ScNi2Ga (space group Fm-3m) by r2SCAN+rVV10 -> total magnetic moment per atom 0.00 μB per atom
NaBeMnF5 (space group C2/c) by r2SCAN+U -> total magnetic moment per atom 0.00 μB per atom
MnNb3S6 (space group P6322) by r2SCAN meta-GGA -> total magnetic moment per atom 0.43 μB per atom
BaAu2Se2 (space group I4_1/amd) by r2SCAN meta-GGA -> total magnetic moment per atom 0.00 μB per atom
BaBe(AsO4)F (space group Cc) by r2SCAN+rVV10 -> total magnetic moment per atom 0.00 μB per atom
LaRhS3 (space group Pnma) by r2SCAN meta-GGA -> total magnetic moment per atom 0.00 μB per atom
LaFe2AsN (space group Cmcm) by r2SCAN meta-GGA -> total magnetic moment per atom 0.00 μB per atom
Zr6N5 (space group C2/m) by r2SCAN meta-GGA -> total magnetic moment per atom 0.00 μB per atom
BaCu7Ga6 (space group Ibam) by r2SCAN meta-GGA -> total magnetic moment per atom 0.00 μB per atom
alpha-GaAsO4 by HSE06 hybrid DFT -> total magnetic moment per atom 0.00 μB per atom
zinc-blende BP (space group F-43m) by r2SCAN meta-GGA -> total magnetic moment per atom 0.00 μB per atom
Li8Te2O9 (space group P-1) by r2SCAN meta-GGA -> total magnetic moment per atom 0.00 μB per atom
Cu8Ag (space group I4/mmm) by r2SCAN meta-GGA -> total magnetic moment per atom 0.00 μB per atom
Cu5Si (space group P-62m) by r2SCAN+rVV10 -> total magnetic moment per atom 0.00 μB per atom
V20Si4C7P (space group Cmm2) by r2SCAN meta-GGA -> total magnetic moment per atom 0.00 μB per atom
ScNi12B6 (space group Cmc2_1) by r2SCAN meta-GGA -> total magnetic moment per atom 0.00 μB per atom
CsNaS (space group P4/nmm) by r2SCAN+rVV10 -> total magnetic moment per atom 0.00 μB per atom
MgNi7Al16O32 (space group Cm) by r2SCAN+U -> total magnetic moment per atom 0.04 μB per atom
Na5UO2(HSO4)(SO4)3·H2O (space group P-1) by r2SCAN+rVV10 -> total magnetic moment per atom 0.00 μB per atom
Sc2TiNi3 (space group Immm) by r2SCAN meta-GGA -> total magnetic moment per atom 0.00 μB per atom
Ca7Ag16SnTe16 (space group P-3m1) by HSEsol -> total magnetic moment per atom 0.00 μB per atom
Ag8In8OTe15 (space group C2) by r2SCAN meta-GGA -> total magnetic moment per atom 0.00 μB per atom
Na2Th3Te6 (space group C2/m) by r2SCAN+rVV10 -> total magnetic moment per atom 0.00 μB per atom
Co3Al2Si (space group P-3m1) by r2SCAN meta-GGA -> total magnetic moment per atom 0.25 μB per atom